Computed values

1. Ag$_2$Hf$_2$ScY (space group P$\bar{1}$): AM05 density of states N(E) averaged over approximately E$_F$ ± 0.4 eV 0.884 states/eV per atom
2. Cu$_2$FeCa$_3$O$_6$ (space group C2/m): LDA density of states N(E) averaged over approximately E$_F$ ± 0.4 eV 0.309 states/eV per atom, DOS spin polarization near E$_F$ -58.20 %, max. atomic spin moment m$_s$ 2.612 Bohr magnetons
3. Sc8Si5C (space group I-4): HSE12 density of states N(E) averaged over approximately E$_F$ ± 0.4 eV 0.255 states/eV per atom
4. Cu$_3$SbTe$_4$ (space group P$\bar{4}$3m): r2SCAN density of states N(E) averaged over approximately E$_F$ ± 0.4 eV 0.414 states/eV per atom, Γ-point frequency of the computational cell's topmost phonon branch 174.1 cm⁻¹
5. Pd3CuAu2In6 (space group R-3): HSE06 density of states N(E) averaged over approximately E$_F$ ± 0.4 eV 0.355 states/eV per atom, Γ-point frequency of the computational cell's topmost phonon branch 196.5 cm⁻¹, PdAuIn$_2$–PdCuIn$_2$ mixing energy (P$\bar{3}$m1 endmembers as reference) 6.081 meV/atom
6. Ga$_5$NiCoLa (space group Imm2): HSE06 density of states N(E) averaged over approximately E$_F$ ± 0.4 eV 0.300 states/eV per atom
7. Sn$_2$AlPd$_9$ (space group P$\bar{3}$m1): LDA density of states N(E) averaged over approximately E$_F$ ± 0.4 eV 0.630 states/eV per atom
8. Nb3Pd (space group Pm-3n): optPBE-vdW density of states N(E) averaged over approximately E$_F$ ± 0.4 eV 1.151 states/eV per atom
9. PdCr$_3$N (space group Pm$\bar{3}$m): HSE06 density of states N(E) averaged over approximately E$_F$ ± 0.4 eV 0.595 states/eV per atom, Γ-point frequency of the computational cell's topmost phonon branch 732.9 cm⁻¹
10. L10 IrMn (space group P4/mmm), +1.8% shear strain between [110] and [001]: rSCAN density of states N(E) averaged over approximately E$_F$ ± 0.4 eV 1.111 states/eV per atom, max. atomic spin moment m$_s$ 3.405 Bohr magnetons
11. CuAu$_3$Sc$_2$ (space group P4mm): PBEsol density of states N(E) averaged over approximately E$_F$ ± 0.4 eV 0.346 states/eV per atom, Γ-point frequency of the computational cell's topmost phonon branch 257.0 cm⁻¹
12. Ag$_2$RuSc$_2$ (space group I4/mmm): N12 density of states N(E) averaged over approximately E$_F$ ± 0.4 eV 0.425 states/eV per atom